formula, symmetry, system, theory, remark, result
TaW7, P4/mmm, "Ta-site Nb, 1 in every 4 substituted", DFT (PBEsol), -, density of states within about 0.4 eV of the Fermi level 0.408 states/eV per atom
HfTaSe2Te2, P-1, "neutral Se antisite on the Te site (next to 1 Hf and 2 Ta), relative to the pure elements, supercell of 24 atoms", r2SCAN+D3(BJ), -, defect formation energy -0.78 eV
stannite Cu2CdGeTe4, -, "Cd-site Sn, 1 in every 5 substituted", AM05, doubtful: it includes the strain energy of another functional's geometry, substitution energy 0.89 eV
Mn2GaGe, I4mm, -, SCAN+rVV10, -, net moment 1.72 μB/atom